DFT results

compound; space group; system; functional; substitution energy [eV]
tetragonal BiIn4Te3; I4/mmm; I-on-Te substitution (I_Te) (site 1 of 2), 1 in every 12 substituted; HSE06; 0.1